First-principles data

SrAg4PSb (R3m) by GGA-PBEsol -> unit-cell edge length a 4.549 Å, c-axis length 24.39 Å
AuPt7 (#225) by SevenNet-l3i5 (machine-learned potential) -> enthalpy of formation 0.03 eV per atom
InO3Sc (#161) by DFT-LDA -> CBM effective mass 0.40 m_0
CdSb2Sn (#160) by PET-OMAD-S (machine-learned potential) -> stiffness matrix element C44 13.98 GPa, Hill-averaged Poisson ratio 0.346, polycrystalline longitudinal elastic wave velocity v_l 3.234 km/s, isotropic aggregate V_S 1.568 km/s, Debye temperature from elastic constants 161.5 K
Ge (#96), (001) slab, 5.3 Å film, hydrogen-capped by HSE06@PBE -> E_vac − E_CBM 3.05 eV
BeF6Zn2 (#21) by GGA-PBEsol -> volume 18.5 Å3/atom
GaAl2As3 (P3m1), Si substituting for Ga, 25% Si by DFT-LDA -> calculated largest gap near E_F 0.592 eV, calculated HOMO-LUMO energy gap ΔE_HL 0.000 eV
CuO, (101) surface slab, about 10 Å thick, with S for the outermost O by GGA-PBEsol -> E_vac − E_F 5.15 eV
S3Se7Sn5 (#8) by PBE+D3(BJ) -> mean interlayer distance 5.971 Å
GeSi (#119), (100) slab, 3.9 Å film, hydrogen-capped by SevenNet-l3i5 (machine-learned potential) -> excess energy per unit surface area vs. the bulk and free H2 molecules 0.251 J m-2
V2FePd (P4/mmm) by TPSS -> N(E) within ~0.4 eV of E_F 1.132 states/eV per atom
Mg3Se2Te (#36) by WC (remark: doubtful: it includes the strain energy of another functional's geometry) -> enthalpy of formation -1.09 eV per atom
zinc-blende GaN (#216), Si_N, 1 in 16 by PBE+D3(BJ) (remark: doubtful: the moment doesn't fit the electron count, so bands are partly filled on this k-mesh) -> calculated largest gap near E_F 0.474 eV, calculated HOMO-LUMO energy gap ΔE_HL 0.000 eV; vs experiment: undoped GaN (zincblende, F-43m): band gap 3.3 eV (0 K, direct)
MgO5Zn4 (#166) by GGA-PBE -> unit-cell edge length a 3.057 Å, c-axis length 37.38 Å
Ga2S2Te (#109), Hg_Ga, 1 in 12 by GGA-PBEsol -> total spin moment per cell 0.988 Bohr magnetons, max. atomic spin moment m_s 0.159 Bohr magnetons
CuGaS2 (#31), Vac_Cu^0, 32-atom cell by GGA-PBE -> N(E) within ~0.4 eV of E_F 0.132 states/eV per atom
SnCdSeTe (R3m) by r²SCAN+SOC (remark: doubtful: it includes the strain energy of another functional's geometry) -> enthalpy of formation -0.40 eV per atom
GeTiY (#129), (100) slab, 6.0 Å film by GGA-PBEsol -> N(E) within ~0.2 eV of E_F 1.478 states/eV per atom
InAl3O6 (R3) by GGA-PBEsol -> unit-cell edge length a 4.965 Å, c-axis length 13.32 Å
CaSi4Sr (#13) by SCAN (remark: doubtful: it includes the strain energy of another functional's geometry) -> enthalpy of formation -0.36 eV per atom
AsGaInN (#160), C_N, 1 in 7 by MACE-MPA-0 (machine-learned potential) -> substitution energy 1.62 eV
NiFe (P-6m2), neutral Ni-on-Fe antisite, 36-atom cell, Ni-rich by SevenNet-0 (machine-learned potential) -> formation enthalpy -0.06 eV
AlGa2N4Sc (#111), Ga_i^0, 32-atom cell by GGA-PBE -> total spin moment per cell 1 Bohr magnetons, max. atomic spin moment m_s 0.111 Bohr magnetons
InSbSeTe2 (R3m), neutral Te-on-In antisite, 35-atom cell, from the pure elements by PBE+D3(BJ) (remark: doubtful) -> formation enthalpy 1.09 eV